First-principles data

Q: What does DD-r2SCAN give for C_Al in wurtzite AlN [P63mc] (spin-polarized, total moment 0 μB at charge state -1 and 1 μB at charge state -2, not the lowest-energy structure but a metastable one at charge state -1) (remark: it has rearranged away from the named sites; one charge is never the lowest (negative U); from an extrapolated curve; such values missed their lab check)?
A: The E(q = -2, Req of q = -1) − E(q = -2, Req of q = -2) is 2.93 eV.

Task: estimate the DD-r2SCAN result for Pt on Zr's site in monoclinic ZrO2 [P21/c] (net spin 1 μB at charge -1 and 0 μB at charge -2, in a metastable form at charge -2) (remark: one charge is never the lowest (negative U); such values missed their lab check).
Answer: E(q = -1, Req of q = -2) − E(q = -1, Req of q = -1) 1.27 eV, Huang–Rhys factor S for relaxation in charge state -1 from the geometry of charge state -2 31, effective phonon energy ħΩ in charge state -1, along the -1/-2 configuration coordinate 36 meV, E(q = -2, Req of q = -1) − E(q = -2, Req of q = -2) 1.19 eV, Huang–Rhys factor S for relaxation in charge state -2 from the geometry of charge state -1 34 and effective phonon energy ħΩ in charge state -2, along the -1/-2 configuration coordinate 30 meV

Task: estimate the HISS result for V_Ti in rutile (TiO2) (spin-polarized, total moment 0 μB at charge state -2 and 1 μB at charge state -3, not the lowest-energy structure but a metastable one at charge state -3) (remark: one charge is never the lowest (negative U); depends on the cell's size; such values missed their lab check).
Answer: E(q = -2, Req of q = -3) − E(q = -2, Req of q = -2) 1.12 eV, Huang–Rhys factor S for relaxation in charge state -2 from the geometry of charge state -3 15, effective phonon energy ħΩ in charge state -2, along the -2/-3 configuration coordinate 69 meV and effective phonon energy ħΩ in charge state -3, along the -2/-3 configuration coordinate 64 meV

Q: What does r2SCAN give for N on S's site in zinc-blende ZnS [F-43m] (net spin 0 μB at charge +1 and 1 μB at charge 0) (remark: it has rearranged away from the named sites; one charge would lose its carrier to a band; from an extrapolated curve; such values missed their lab check)?
A: The E(q = +1, Req of q = 0) − E(q = +1, Req of q = +1) is 0.41 eV.

Q: What does HSE06 give for a nearest-neighbor Sn_Si–H_i pair in low quartz (SiO2) (total magnetic moment 0 μB for q = +1 and 1 μB for q = 0) (remark: such values missed their lab check)?
A: The E(q = +1, Req of q = 0) − E(q = +1, Req of q = +1) is 2.11 eV, the Huang–Rhys factor S for relaxation in charge state +1 from the geometry of charge state 0 is 91, the effective phonon energy ħΩ in charge state +1, along the +1/0 configuration coordinate is 20 meV, the E(q = 0, Req of q = +1) − E(q = 0, Req of q = 0) is 1.87 eV, the Huang–Rhys factor S for relaxation in charge state 0 from the geometry of charge state +1 is 67 and the effective phonon energy ħΩ in charge state 0, along the +1/0 configuration coordinate is 24 meV.

Task: estimate the HISS result for Al on Zr's site next to interstitial H in HfZrO4 [Pc] (net spin 1 μB at charge +1 and 0 μB at charge 0) (remark: the same atoms are lower as another defect; from an extrapolated curve; such values missed their lab check).
Answer: E(q = +1, Req of q = 0) − E(q = +1, Req of q = +1) 1.49 eV and Huang–Rhys factor S for relaxation in charge state +1 from the geometry of charge state 0 41

Task: estimate the DD-r2SCAN result for a nearest-neighbor V_O–H_i pair in m-HfO2 (O site surrounded by 3 Hf atoms averaging 2.08 Å away, m_tot(q = +1) = 0 μB, m_tot(q = 0) = 1 μB) (remark: one charge is never the lowest (negative U); from an extrapolated curve; such values missed their lab check).
Answer: E(q = 0, Req of q = +1) − E(q = 0, Req of q = 0) 0.85 eV and Huang–Rhys factor S for relaxation in charge state 0 from the geometry of charge state +1 22

Q: What does HISS give for C_i in diamond cubic Si (total magnetic moment 0 μB for q = 0 and 1 μB for q = -1) (remark: such values missed their lab check)?
A: The E(q = 0, Req of q = -1) − E(q = 0, Req of q = 0) is 0.18 eV, the Huang–Rhys factor S for relaxation in charge state 0 from the geometry of charge state -1 is 7.1, the effective phonon energy ħΩ in charge state 0, along the 0/-1 configuration coordinate is 25 meV, the E(q = -1, Req of q = 0) − E(q = -1, Req of q = -1) is 0.07 eV, the Huang–Rhys factor S for relaxation in charge state -1 from the geometry of charge state 0 is 3.3 and the effective phonon energy ħΩ in charge state -1, along the 0/-1 configuration coordinate is 21 meV.

Task: estimate the HISS result for substitutional vanadium on the boron site in c-BN (total magnetic moment 2 μB for q = 0 and 3 μB for q = -1) (remark: such values missed their lab check).
Answer: E(q = 0, Req of q = -1) − E(q = 0, Req of q = 0) 0.57 eV, Huang–Rhys factor S for relaxation in charge state 0 from the geometry of charge state -1 6.6, effective phonon energy ħΩ in charge state 0, along the 0/-1 configuration coordinate 75 meV, E(q = -1, Req of q = 0) − E(q = -1, Req of q = -1) 0.56 eV, Huang–Rhys factor S for relaxation in charge state -1 from the geometry of charge state 0 6.4 and effective phonon energy ħΩ in charge state -1, along the 0/-1 configuration coordinate 74 meV

Task: estimate the DD-RSH-CAM result for Ca on Al's site in AlSb [F-43m] (remark: a charge may not be stable; unreliable, as a larger cell changes the relaxation energy greatly; this method missed its lab check on levels).
Answer: Franck-Condon shift dFC for capture of an electron by a center of charge 0 0.32 eV and mean phonon energy Eph for capture of an electron by the 0 charge state 19 meV

Q: What does HISS give for Mg on Al's site in alpha-Al2O3 [R-3c] (net spin 1 μB at charge 0 and 0 μB at charge -1) (remark: from an extrapolated curve; such values missed their lab check)?
A: The E(q = 0, Req of q = -1) − E(q = 0, Req of q = 0) is 1.53 eV and the Huang–Rhys factor S for relaxation in charge state 0 from the geometry of charge state -1 is 23.

Task: estimate the r2SCAN result for Ti_Ga in zincblende GaP (total magnetic moment 0 μB for q = +1 and 1 μB for q = 0) (remark: such values missed their lab check).
Answer: E(q = +1, Req of q = 0) − E(q = +1, Req of q = +1) 0.12 eV, Huang–Rhys factor S for relaxation in charge state +1 from the geometry of charge state 0 4.1, effective phonon energy ħΩ in charge state +1, along the +1/0 configuration coordinate 26 meV, E(q = 0, Req of q = +1) − E(q = 0, Req of q = 0) 0.12 eV, Huang–Rhys factor S for relaxation in charge state 0 from the geometry of charge state +1 4.0 and effective phonon energy ħΩ in charge state 0, along the +1/0 configuration coordinate 26 meV